Crystal; Symmetry; Theory; Remark; Energy of formation [eV per atom]
monoclinic Ta2ZrHgO8; No. 8; TPSS; doubtful: it includes the strain energy of another functional's geometry; -2.48
trigonal ordered W0.5Mo0.5N; No. 164; DFT-PBEsol; -; -0.53
LiCu7O4; P2/m; WC; -; -0.59
tetragonal MgK2F2Cl2; No. 139; DFT-PBEsol; -; -2.46